[HSE06] ZnNi₅V₄O₁₆ in C2/m: mass density = 4.856 g/cm^3, ⟨dNN⟩ = 1.779 angstrom, length of lattice vector a = 11.38 angstrom, b lattice parameter = 5.972 angstrom, cell length c = 8.236 angstrom, conventional unit cell angle β = 90.00 deg
[PBEsol] BaLaPd6Au4 in Immm: mass density = 12.18 g/cm^3, ⟨dNN⟩ = 2.783 angstrom, length of lattice vector a = 5.505 angstrom, b lattice parameter = 8.845 angstrom, cell length c = 9.537 angstrom, average Ba-site bond length (18 nearest neighbors) = 3.424 angstrom
[r2SCAN] InCuHgSiS₄ in I4̄: mass density = 5.135 g/cm^3, ⟨dNN⟩ = 2.336 angstrom, length of lattice vector a = 6.451 angstrom, cell length c = 8.318 angstrom, average In-site bond length (4 nearest neighbors) = 2.663 angstrom
[r2SCAN] barium diphosphate (Ba₂P₂O₇) in C2/m: mass density = 4.057 g/cm^3, ⟨dNN⟩ = 1.737 angstrom, length of lattice vector a = 7.492 angstrom, b lattice parameter = 10.09 angstrom, cell length c = 4.909 angstrom, conventional unit cell angle β = 98.26 deg; vs experimental value: Ba2P2O7 (phase not stated): density 3.9 g/cm³ (293 K)